DFT results

Ca2SrCl6 (P-62m) was studied in DFT (PBEsol), where its electron band mass equals 0.69 m0.

Within DFT (PBEsol), ordered Pb<sub>2</sub>HgSe<sub>1.5</sub>Te<sub>1.5</sub> (No. 8) is found to have a heat of formation of -0.28 eV per atom.

In<sub>2</sub>C<sub>3</sub>N<sub>6</sub> (No. 12) was studied in rVV10, where its V/N equals 12.0 A^3/atom.

InCo<sub>2</sub>Hf (No. 225) was studied in r2SCAN meta-GGA (remark: without LO-TO splitting), where its maximum zone-center phonon frequency (no LO-TO splitting) equals 209 cm^-1.

Within HSE06 hybrid DFT, A15 trivanadium silicide (No. 223) (uniaxially strained by -1% along [110]) is found to have a theoretical energy gap of 0.00 eV. When unstrained V3Si (Pm-3n) is measured, the band gap is 0 eV (a metal, no gap).

NbIn<sub>3</sub>Te<sub>2</sub> (No. 139) (at the lattice parameters of In<sub>3</sub>SbTe<sub>2</sub>) was studied in DFT (PBEsol), where its average nearest-neighbour interatomic distance equals 2.947 Å and its ⟨d⟩ from the Nb site to its 6 NNs equals 3.002 Å.

Within SevenNet-0 (machine-learned potential), CaAg2GeS4 (I222) (+0.75% uniaxial strain along [100]) is found to have a lowest zone-centre optic mode frequency (negative when imaginary) of 47.29 cm^-1.

Within PET-OMat-S (machine-learned potential), Al<sub>3</sub>NiLa<sub>4</sub> (No. 25) is found to have a V/N of 27.5 A^3/atom.